Computed values

AlF* dissociation to Al* and F* on the Rh(100) surface by rev-vdW-DF2 => length of the breaking Al-F bond in the transition state 2.56 Å, magnitude of the imaginary vibrational wavenumber at the saddle point, slab kept rigid 204 cm-1, net adsorbate charge at the transition state from Bader analysis 0.73 e, ΔE_ZPE‡ for the forward reaction -0.03 eV